Bi2Cu2Se5 (space group P-3m1, trigonal); r²SCAN+rVV10; cell volume per atom 24.8 Å^3/atom
Fe2GeAs3 (space group P21); r²SCAN (remark: not an altermagnet, but too close in energy to one to be ranked); spin polarisation of the current along its most favourable direction 0.00 %; maximal altermagnetic spin-splitting energy 0.00 eV; mean altermagnetic spin-splitting energy ⟨ΔE⟩ 0.000 eV
BaGeSb2 (space group I-42d), (112) surface; r²SCAN; specific surface energy 0.42 J/m^2
HfO(NO3)2 (space group C2/c); r²SCAN+rVV10; cell volume per atom 11.9 Å^3/atom